Computed values

barium metavanadate (space group C2/m), neutral vanadium vacancy, vs. pure elements, 27 atoms/cell by hybrid DFT (HSE06) (remark: doubtful: it includes the strain energy of another functional's geometry) -> defect formation enthalpy ΔH_f 11.99 eV
ordered TaW0.5Mo0.5S4 (space group P-6m2), Sb dopant on a S site (site 2 of 4), doped with 3.12% antimony by r²SCAN+D3(BJ) -> a 3.255 Å, c-axis lattice parameter 24.72 Å, mean dopant–neighbour distance over the 3 closest atoms 2.770 Å, lattice volume change on a per-atom basis 1.151 %
ordered Sr1.5Ca0.5AuZn3 (space group Pm) by DFT (LDA) -> density of electronic states g(E) within roughly 0.4 eV on either side of the Fermi level 0.600 states/eV per atom
MnNi3 (space group P63/mmc), Cd dopant on a Mn site, 1 out of 6 by PBEsol+DMFT -> largest long-lived d-shell local moment in the paramagnetic state 3.515 μB, largest instantaneous d-electron local moment 3.681 μB
ordered Mg0.25Hg0.75S (space group P-43m), P dopant on a S site, 1 out of 32 by DFT (PBEsol) -> ΔE_sub 1.87 eV
La8Rh5Ag (space group I-4), Ir dopant on a Rh site (site 2 of 2), 1 out of 10 by rev-vdW-DF2 -> density of electronic states g(E) within roughly 0.4 eV on either side of the Fermi level 0.610 states/eV per atom
AuZn4Ga (space group P4/mmm), (1 1 0) surface, film 4.8 angstroms in thickness by hybrid DFT (HSE06) (remark: doubtful: it includes the strain energy of another functional's geometry) -> surface formation energy 0.48 J m⁻²
TiPt3, (100) surface slab, ~8 Å thick, outermost Pt replaced by Ir by DFT (PBEsol) -> E_vac − E_F 4.84 eV